Computed values

At the PET-OMat-S (machine-learned potential) level, S_Sn^0 (site 2 of 2) in Nb2Sn2S7Se [P3m1] (36-atom cell, from the pure elements) (remark: doubtful: it includes the strain energy of another functional's geometry) shows a defect formation energy of 2.48 eV. At the DFT-LDA level, a neutral Cu interstitial in Ca2CuZn4Ge3 [P-4m2] (30-atom cell, from the pure elements) (remark: doubtful: it includes the strain energy of another functional's geometry) shows a defect formation energy of 0.70 eV. According to DFT-LDA, Cu_Te^0 (3-fold site) in SrScCuTe3 [Cmcm] (36-atom cell, from the pure elements) (remark: doubtful: it includes the strain energy of another functional's geometry) has a defect formation energy of 3.33 eV. According to r²SCAN, Rh_i^0 in BaRhBiO6 [P312] (27-atom cell, from the pure elements) has a defect formation energy of -2.89 eV. At the GGA-PBEsol level, V_In^0 in ScIn [P4/mmm] (32-atom cell, Sc-rich) shows a defect formation energy of 1.18 eV. At the r²SCAN level, a neutral N vacancy (site 3 of 5) in Hf3Zr2N5 [Cm] (30-atom cell, from the pure elements) shows a defect formation energy of 3.73 eV. According to r²SCAN, V_Ga^0 (site 4 of 4) in Ga2AlAs2Sb [Pm] (24-atom cell, from the pure elements) (remark: doubtful) has a defect formation energy of 2.56 eV. At the DFT-LDA level, V_Cu^0 (site 1 of 3) in La4Cu3Bi8 [P-4m2] (30-atom cell, from the pure elements) (remark: doubtful: it includes the strain energy of another functional's geometry) shows a defect formation energy of -0.06 eV. At the PET-OMat-S (machine-learned potential) level, V_Ga^0 in GaAl3P3Sb [P3m1] (32-atom cell, from the pure elements) shows a defect formation energy of 3.41 eV. At the DFT-LDA level, V_Cd^0 (site 4 of 6) in MgCd3S3Te [Cm] (32-atom cell, from the pure elements) (remark: doubtful: it includes the strain energy of another functional's geometry) shows a defect formation energy of 2.65 eV. At the HSE level, Si_Pd^0 in Ba2Pd6SiAs [R-3m] (30-atom cell, from the pure elements) (remark: doubtful: it includes the strain energy of another functional's geometry) shows a defect formation energy of 1.22 eV. At the r²SCAN level, V_Ag^0 (site 1 of 2) in MgAg6Al [P4/mmm] (32-atom cell, from the pure elements) shows a defect formation energy of 0.82 eV. According to DFT-LDA, V_Se^0 (4-fold site) in a sheet of YHSe2 (32-atom cell, from the pure elements) (remark: doubtful: it includes the strain energy of another functional's geometry) has a defect formation energy of 4.60 eV. According to vdW-DF2, V_As^0 (site 3 of 6) in InGa3Al2As6 [P1] (24-atom cell, from the pure elements) (remark: doubtful: it includes the strain energy of another functional's geometry) has a defect formation energy of 2.17 eV. At the GGA-PBEsol level, H_i^0 in Zn3Se2Te [C222] (24-atom cell, from the pure elements) shows a defect formation energy of 1.83 eV. According to r²SCAN+SOC, Sc_In^0 (site 3 of 3) in Sc3In5 [Cmmm] (32-atom cell, Sc-rich) has a defect formation energy of -0.37 eV. At the r²SCAN level, V_Y^0 in Mg3Y2Co2 [Cmmm] (35-atom cell, from the pure elements) (remark: doubtful: the cells may be in different spin or electronic states, so their differences needn't come from the stated change) shows a defect formation energy of 1.67 eV. According to r²SCAN+D3(BJ)-ATM, V_At^0 in La2Cl5At [Pm] (32-atom cell, from the pure elements) (remark: doubtful: it includes the strain energy of another functional's geometry) has a defect formation energy of 3.13 eV. At the HSE level, Pd_Au^0 in Pd2AuBi4 [R-3m] (28-atom cell, from the pure elements) (remark: doubtful: it includes the strain energy of another functional's geometry) shows a defect formation energy of -0.51 eV. According to MS1, As_In^0 in In2Al2P3As [Fmm2] (32-atom cell, from the pure elements) (remark: doubtful: it includes the strain energy of another functional's geometry) has a defect formation energy of 2.02 eV. According to HSE, a neutral Y-on-Au antisite in Y2Rh3Au [R-3m] (24-atom cell, from the pure elements) (remark: doubtful: it includes the strain energy of another functional's geometry) has a defect formation energy of 0.66 eV. At the rev-vdW-DF2 level, V_Nb^0 (site 4 of 5) in Ta2Nb9 [C2/m] (33-atom cell, Nb-rich) (remark: doubtful: it includes the strain energy of another functional's geometry) shows a defect formation energy of 3.01 eV. At the GGA-PBEsol level, V_Ni^0 (next to 6 Fe, 2 Ni and 4 Pt) in MnFe4Pt3Ni4 [Pmmm] (48-atom cell, from the pure elements) shows a defect formation energy of 1.99 eV. At the vdW-DF2 level, Cl_i^0 in Rb2PdF2Cl2 [Cmmm] (28-atom cell, from the pure elements) (remark: doubtful: it includes the strain energy of another functional's geometry) shows a defect formation energy of 0.43 eV. According to PET-MAD-S 1.6 (machine-learned potential), W_Te^0 in WMo3Se6Te2 [Imm2] (24-atom cell, from the pure elements) (remark: doubtful: it includes the strain energy of another functional's geometry) has a defect formation energy of 4.58 eV. At the r²SCAN level, V_Zr^0 in HfZrAu2Ge4 [P4mm] (32-atom cell, from the pure elements) shows a defect formation energy of 3.56 eV. According to r²SCAN+rVV10, W_Mo^0 (site 1 of 2) in WMo3Se8 [Imm2] (24-atom cell, from the pure elements) has a defect formation energy of 0.43 eV. At the r²SCAN level, V_Rh^0 in CaYRh2 [P4/mmm] (32-atom cell, from the pure elements) shows a defect formation energy of 0.95 eV. According to GGA-PBEsol, H_i^0 in CaInGaF6 [P312] (27-atom cell, from the pure elements) has a defect formation energy of 1.86 eV. At the SevenNet-l3i5 (machine-learned potential) level, a neutral O vacancy in Sc4CNO2 [I4/mmm] (40-atom cell, from the pure elements) shows a defect formation energy of 6.68 eV. According to r²SCAN, V_W^0 (site 1 of 2) in W3MoSi8 [P4/mmm] (48-atom cell, from the pure elements) has a defect formation energy of 3.83 eV. According to r²SCAN+rVV10, V_Ge^0 in K2BeGeTe4 [I-4] (32-atom cell, from the pure elements) (remark: doubtful: it includes the strain energy of another functional's geometry) has a defect formation energy of 1.90 eV.